DFT results

According to PBE, a neutral carbon-on-nitrogen antisite (C_N) in trigonal TaZrCN (P3m1) (36-atom cell) has an average outward relaxation of the first-neighbor shell around the defect of -0.007 Å and a displacement d_max of the most displaced host atom of 0.024 Å. At the PBE level, a neutral silver vacancy defect (Vac_Ag) in Cu3Au-type AuAg₃ (32-atom cell) shows an average outward relaxation of the first-neighbor shell around the defect of -0.038 Å and a displacement d_max of the most displaced host atom of 0.051 Å. According to PBEsol, a neutral tin vacancy defect (Vac_Sn) in tetragonal SnGeO₄ (P4̄2₁m) (24-atom cell) has an average outward relaxation of the first-neighbor shell around the defect of 0.064 Å and a displacement d_max of the most displaced host atom of 0.094 Å. At the LDA level, a neutral oxygen vacancy defect (Vac_O) (site 2 of 4) in tetragonal hafnium zirconium oxide (Hf₃ZrO₈) (P4̄m2) (48-atom cell) shows an average outward relaxation of the first-neighbor shell around the defect of -0.047 Å and a displacement d_max of the most displaced host atom of 0.085 Å. At the r²SCAN level, a neutral germanium-on-tin antisite (Ge_Sn) (site 1 of 2) in trigonal SnSi₂Ge₃ (P3m1) (48-atom cell) shows an average outward relaxation of the first-neighbor shell around the defect of -0.122 Å and a displacement d_max of the most displaced host atom of 0.147 Å. At the PBEsol level, a neutral aluminum-on-nickel antisite (Al_Ni) (site 2 of 2) in tetragonal intermetallic Ru₃IrNi₂Al₆ (P4mm) (24-atom cell) shows an average outward relaxation of the first-neighbor shell around the defect of 0.115 Å and a displacement d_max of the most displaced host atom of 0.146 Å. According to PBE, a neutral vanadium-on-tungsten antisite in orthorhombic tungsten titanium vanadium oxide (W₂TiVO₈) (Immm) (36-atom cell) (remark: not the ground state) has an average outward relaxation of the first-neighbor shell around the defect of 0.011 Å and a displacement d_max of the most displaced host atom of 0.102 Å. According to PBE+D3(BJ), a neutral selenium-on-sulfur antisite (Se_S) (site 3 of 6) in trigonal Sn₂S₃Se (P3m1) (36-atom cell) has an average outward relaxation of the first-neighbor shell around the defect of 0.038 Å and a displacement d_max of the most displaced host atom of 0.041 Å. At the PBEsol level, a neutral carbon vacancy defect (Vac_C) in cubic Ti₂C (24-atom cell) shows an average outward relaxation of the first-neighbor shell around the defect of 0.017 Å and a displacement d_max of the most displaced host atom of 0.046 Å. According to r²SCAN, a neutral ruthenium-on-copper antisite (Ru_Cu) in tetragonal intermetallic RuCuAl₄ (I422) (24-atom cell) has an average outward relaxation of the first-neighbor shell around the defect of 0.004 Å and a displacement d_max of the most displaced host atom of 0.090 Å. At the PBE level, a neutral Ge vacancy in GeSi3C4 (P3m1) (32-atom cell) shows an average outward relaxation of the first-neighbor shell around the defect of 0.147 Å and a displacement d_max of the most displaced host atom of 0.150 Å. At the r²SCAN level, a neutral mercury-on-zinc antisite (Hg_Zn) in trigonal mercury zinc sulfide (HgZnS₂) (P3m1) (36-atom cell) shows an average outward relaxation of the first-neighbor shell around the defect of 0.184 Å and a displacement d_max of the most displaced host atom of 0.189 Å. At the PBE+D3(BJ) level, a neutral sulfur-on-selenium antisite (S_Se) (next to 3 In) in trigonal Ga₃InSe₂S₂ (P3m1) (32-atom cell) shows an average outward relaxation of the first-neighbor shell around the defect of -0.015 Å and a displacement d_max of the most displaced host atom of 0.019 Å. According to rev-vdW-DF2, a neutral Sn vacancy in PbSnO2 (P4mm) (32-atom cell) has an average outward relaxation of the first-neighbor shell around the defect of 0.235 Å and a displacement d_max of the most displaced host atom of 0.237 Å. According to PBE, a neutral arsenic-on-phosphorus antisite (As_P) in cubic Ga₄As₃P (P4̄3m) (32-atom cell) has an average outward relaxation of the first-neighbor shell around the defect of 0.071 Å and a displacement d_max of the most displaced host atom of 0.071 Å. At the PBE level, a neutral gallium-on-arsenic antisite (Ga_As) in trigonal Ga₃InP₃As (P3m1) (32-atom cell) shows an average outward relaxation of the first-neighbor shell around the defect of 0.016 Å and a displacement d_max of the most displaced host atom of 0.067 Å.